Computed values

formula, case, functional, electron affinity [eV]
HfSe2, "Ti(Hf) in a sheet, on 1 of 12 sublattice sites", HSE06, 4.90